Computed values

crystal & case & theory & theoretical bandgap energy [eV] \\
\hline
CdCl2 & sheet, two layers, parallel, Cl over Cd & HSE03 & 4.93 \\